DFT results

the Cu(111)/wz-Ga0.67Sc0.33N(0001)/Cu(111) heterostructure under short-circuit conditions (8 cation planes thick, ordered alloy with zigzag chains of the rarer cation, fcc Cu strained to fit the film, abrupt single-domain model) was studied in RPBE on r²SCAN+rVV10 geometries (remark: the same calculation in r2SCAN+rVV10 missed its lab check; includes any change in the interface's bonding), where its electron barrier change ΔΦn upon polarization switching (away from the electrode minus toward it) equals -0.02 eV. the reaction Hf(N(CH3)2)3(Cp)* + H* → Hf(N(CH3)2)2(Cp)* + HN(CH3)2* on Hf/N-terminated HfN(100) was studied in optB88-vdW//rev-vdW-DF2 (remark: this method puts whole depositions too far uphill), where its energy of reaction with all species adsorbed separately equals -0.37 eV. Within r2SCAN, amorphous In2O3 with one added La atom (charge +3, mean over cells) (remark: a learned potential made the glass) is found to have a Q_Bader(La) at the saddle point of the migration path of 2.13 e, a M_tot (migration transition state) of 0.0 Bohr magnetons, a NN distance of La (migration transition state, TS) of 2.25 Å and a strain energy of the amorphous host at the migration saddle point of 7.68 eV. Within HISS, B on Al's site next to a vacancy of N in wurtzite AlN [P63mc] (net spin 0 μB at charge +3 and 1 μB at charge +2) (remark: such barriers missed their lab check, and real ones can be far lower) is found to have an Eb (Marcus), electron capture, q = +3 of 2.03 eV, a classical hole-capture energy barrier from the crossing of the configuration-coordinate curves, initial charge +2 of 0.04 eV and a Marcus barrier for valence-band hole capture by the +2 charge state of 0.04 eV. Within r2SCAN, an O atom (bonded to 3 In and 1 Ga; 3.63 Å from the defect) at interstitial H (charge -1; as a hydroxyl; nearest metals In at 2.5 Å, In at 2.6 Å, In at 2.7 Å, In at 2.7 Å and In at 3.0 Å) in a-In–Ga–Zn–O with cation ratio In:Ga:Zn = 10:1:1 (remark: not checked against measurements; a learned potential made the glass; it may ionize in a larger cell; metals trap two of the electrons, and in HSE06 such forms are almost never as stable as charge +1; includes a lasting rearrangement of the glass; without the cell's charged background, about 0.2 eV higher per unit of positive charge; with the core hole its sign may differ) is found to have an O 1s XPS binding energy shift (initial-state approximation) referenced to the mean of all O sites in the defect-free film of 0.19 eV and an initial-state contribution to the O 1s binding energy shift, referenced to the same atom with no defect present of 0.10 eV. Interstitial sulfur (S_i) diffusion in zinc-blende GaP [F-43m, cubic] (path: the lowest for long-range travel, charge 0) was studied in r2SCAN (remark: not checked against measurements), where its minimum eigenvalue of ΔPij = Pij(saddle) − ⟨Pij(ground state)⟩, averaged over orientations, P being the elastic dipole tensor (positive for expansion) equals -6.1 eV, its second-largest eigenvalue of the migration dipole tensor P_sad − ⟨Pgs⟩, ground state averaged over its orientations, positive sign for dilation equals 4.5 eV and its ΔP_max, largest principal elastic dipole of the transition state after subtracting the orientation-averaged ground-state dipole (positive for dilatation of the crystal) equals 5.7 eV. a N2_i molecule in a-In-Ga-Zn-O at an In:Ga:Zn atomic ratio of 5:1:3 (mean over sites beside voids) was studied in HISS + transition-state theory with r²SCAN prefactors (remark: a learned potential made the glass; not checked against measurements; a lower hop is often missed; one hop doesn't show how mobile it is), where its log10 of the lowest-barrier hop rate per second for N2 migration, charge 0, at 100 °C equals -7.1, its log10 of the lowest-barrier hop rate per second for N2 migration, charge 0, at 250 °C equals -1.5 and its log10 of the lowest-barrier hop rate per second for N2 migration, charge 0, at 400 °C equals 1.5. The point defect Mo_Hf in 1T-HfS2 was studied in HSE06, where its Mo–S nearest-neighbour bond length for charge +1 equals 2.23 Å, its off-centre displacement of the Mo atom at charge +1 equals 0.31 Å, its Mo–S nearest-neighbour bond length for charge 0 equals 2.45 Å and its off-centre displacement of the Mo atom at charge 0 equals 0.01 Å.